Computed values

Within scalar-relativistic r2SCAN, a neutral Al atom interacting with a neutral Te atom in vacuum (lowest electronic state found, classical scattering by the repulsive part of the potential, by centre-of-mass energy) (remark: not checked against measurements) is found to have a momentum transfer cross-section σ_mt at a collision energy of 100 eV of 4.00 Å², a momentum transfer cross-section σ_mt at a collision energy of 300 eV of 2.37 Å², a momentum transfer cross-section σ_mt at a collision energy of 1000 eV of 1.21 Å² and a momentum transfer cross-section σ_mt at a collision energy of 3000 eV of 0.572 Å².
Within scalar-relativistic Hartree-Fock, a neutral P atom interacting with a neutral Tl atom in vacuum (lowest electronic state found, classical scattering by the repulsive part of the potential, by centre-of-mass energy) (remark: not checked against measurements) is found to have a momentum transfer cross-section σ_mt at a collision energy of 100 eV of 4.28 Å², a momentum transfer cross-section σ_mt at a collision energy of 300 eV of 2.65 Å², a momentum transfer cross-section σ_mt at a collision energy of 1000 eV of 1.43 Å² and a momentum transfer cross-section σ_mt at a collision energy of 3000 eV of 0.718 Å².
a neutral F atom interacting with a neutral Hg atom in vacuum (lowest electronic state found, classical scattering by the repulsive part of the potential, by centre-of-mass energy) was studied in scalar-relativistic MP2 (remark: not checked against measurements), where its momentum transfer cross-section σ_mt at a collision energy of 100 eV equals 3.37 Å², its momentum transfer cross-section σ_mt at a collision energy of 300 eV equals 2.05 Å², its momentum transfer cross-section σ_mt at a collision energy of 1000 eV equals 1.06 Å² and its momentum transfer cross-section σ_mt at a collision energy of 3000 eV equals 0.520 Å².
Within scalar-relativistic Hartree-Fock, a neutral S atom interacting with a neutral Se atom in vacuum (lowest electronic state found, classical scattering by the repulsive part of the potential, by centre-of-mass energy) (remark: not checked against measurements) is found to have a momentum transfer cross-section σ_mt at a collision energy of 100 eV of 3.73 Å², a momentum transfer cross-section σ_mt at a collision energy of 300 eV of 2.15 Å², a momentum transfer cross-section σ_mt at a collision energy of 1000 eV of 1.06 Å² and a momentum transfer cross-section σ_mt at a collision energy of 3000 eV of 0.501 Å².
a neutral Rb atom interacting with a neutral Ba atom in vacuum (lowest electronic state found, classical scattering by the repulsive part of the potential, by centre-of-mass energy) was studied in scalar-relativistic ωB97M-V (remark: not checked against measurements), where its momentum transfer cross-section σ_mt at a collision energy of 100 eV equals 6.14 Å², its momentum transfer cross-section σ_mt at a collision energy of 300 eV equals 3.63 Å², its momentum transfer cross-section σ_mt at a collision energy of 1000 eV equals 1.89 Å² and its momentum transfer cross-section σ_mt at a collision energy of 3000 eV equals 0.999 Å².
Within scalar-relativistic LDA, a neutral Ni atom interacting with a neutral W atom in vacuum (lowest electronic state found, classical scattering by the repulsive part of the potential, by centre-of-mass energy) (remark: not checked against measurements) is found to have a momentum transfer cross-section σ_mt at a collision energy of 100 eV of 3.94 Å², a momentum transfer cross-section σ_mt at a collision energy of 300 eV of 2.63 Å², a momentum transfer cross-section σ_mt at a collision energy of 1000 eV of 1.56 Å² and a momentum transfer cross-section σ_mt at a collision energy of 3000 eV of 0.879 Å².
a neutral Sr atom interacting with a neutral Hg atom in vacuum (lowest electronic state found, classical scattering by the repulsive part of the potential, by centre-of-mass energy) was studied in scalar-relativistic Hartree-Fock (remark: not checked against measurements), where its momentum transfer cross-section σ_mt at a collision energy of 100 eV equals 5.50 Å², its momentum transfer cross-section σ_mt at a collision energy of 300 eV equals 3.48 Å², its momentum transfer cross-section σ_mt at a collision energy of 1000 eV equals 2.00 Å² and its momentum transfer cross-section σ_mt at a collision energy of 3000 eV equals 1.09 Å².
Within scalar-relativistic CCSD(T), a neutral Ti atom interacting with a neutral As atom in vacuum (lowest electronic state found, classical scattering by the repulsive part of the potential, by centre-of-mass energy) (remark: not checked against measurements; less sure, as one determinant describes the pair poorly) is found to have a momentum transfer cross-section σ_mt at a collision energy of 100 eV of 3.83 Å², a momentum transfer cross-section σ_mt at a collision energy of 300 eV of 2.31 Å², a momentum transfer cross-section σ_mt at a collision energy of 1000 eV of 1.15 Å² and a momentum transfer cross-section σ_mt at a collision energy of 3000 eV of 0.577 Å².
a neutral F atom interacting with a neutral W atom in vacuum (lowest electronic state found, classical scattering by the repulsive part of the potential, by centre-of-mass energy) was studied in scalar-relativistic r2SCAN (remark: not checked against measurements), where its momentum transfer cross-section σ_mt at a collision energy of 100 eV equals 2.91 Å², its momentum transfer cross-section σ_mt at a collision energy of 300 eV equals 1.81 Å², its momentum transfer cross-section σ_mt at a collision energy of 1000 eV equals 0.971 Å² and its momentum transfer cross-section σ_mt at a collision energy of 3000 eV equals 0.480 Å².
Within scalar-relativistic CCSD(T), a neutral Ar atom interacting with a neutral Tc atom in vacuum (lowest electronic state found, classical scattering by the repulsive part of the potential, by centre-of-mass energy) (remark: not checked against measurements) is found to have a momentum transfer cross-section σ_mt at a collision energy of 100 eV of 3.99 Å², a momentum transfer cross-section σ_mt at a collision energy of 300 eV of 2.43 Å², a momentum transfer cross-section σ_mt at a collision energy of 1000 eV of 1.27 Å² and a momentum transfer cross-section σ_mt at a collision energy of 3000 eV of 0.614 Å².
an isolated pair of neutral Ba and Hg atoms (lowest electronic state found, classical scattering by the repulsive part of the potential, by centre-of-mass energy) was studied in scalar-relativistic LDA (remark: not checked against measurements), where its momentum transfer cross-section σ_mt at a collision energy of 100 eV equals 6.01 Å², its momentum transfer cross-section σ_mt at a collision energy of 300 eV equals 3.94 Å², its momentum transfer cross-section σ_mt at a collision energy of 1000 eV equals 2.32 Å² and its momentum transfer cross-section σ_mt at a collision energy of 3000 eV equals 1.30 Å².
Within scalar-relativistic Hartree-Fock, a neutral Cl atom interacting with a neutral Ta atom in vacuum (lowest electronic state found, classical scattering by the repulsive part of the potential, by centre-of-mass energy) (remark: not checked against measurements) is found to have a momentum transfer cross-section σ_mt at a collision energy of 100 eV of 4.26 Å², a momentum transfer cross-section σ_mt at a collision energy of 300 eV of 2.59 Å², a momentum transfer cross-section σ_mt at a collision energy of 1000 eV of 1.36 Å² and a momentum transfer cross-section σ_mt at a collision energy of 3000 eV of 0.698 Å².
an isolated pair of neutral B and Ne atoms (lowest electronic state found, classical scattering by the repulsive part of the potential, by centre-of-mass energy) was studied in scalar-relativistic MP2 (remark: not checked against measurements), where its momentum transfer cross-section σ_mt at a collision energy of 100 eV equals 1.28 Å² and its momentum transfer cross-section σ_mt at a collision energy of 300 eV equals 0.672 Å².
a neutral Ba atom interacting with a neutral Bi atom in vacuum (lowest electronic state found, classical scattering by the repulsive part of the potential, by centre-of-mass energy) was studied in scalar-relativistic ωB97M-V (remark: not checked against measurements), where its momentum transfer cross-section σ_mt at a collision energy of 100 eV equals 6.77 Å², its momentum transfer cross-section σ_mt at a collision energy of 300 eV equals 4.25 Å², its momentum transfer cross-section σ_mt at a collision energy of 1000 eV equals 2.42 Å² and its momentum transfer cross-section σ_mt at a collision energy of 3000 eV equals 1.34 Å².
an isolated pair of neutral Re atoms (lowest electronic state found, classical scattering by the repulsive part of the potential, by centre-of-mass energy) was studied in scalar-relativistic ωB97M-V (remark: not checked against measurements), where its momentum transfer cross-section σ_mt at a collision energy of 100 eV equals 5.04 Å², its momentum transfer cross-section σ_mt at a collision energy of 300 eV equals 3.49 Å², its momentum transfer cross-section σ_mt at a collision energy of 1000 eV equals 2.15 Å² and its momentum transfer cross-section σ_mt at a collision energy of 3000 eV equals 1.28 Å².
a neutral K atom interacting with a neutral Hf atom in vacuum (lowest electronic state found, classical scattering by the repulsive part of the potential, by centre-of-mass energy) was studied in scalar-relativistic CCSD(T) (remark: not checked against measurements), where its momentum transfer cross-section σ_mt at a collision energy of 100 eV equals 4.38 Å², its momentum transfer cross-section σ_mt at a collision energy of 300 eV equals 2.63 Å² and its momentum transfer cross-section σ_mt at a collision energy of 1000 eV equals 1.40 Å².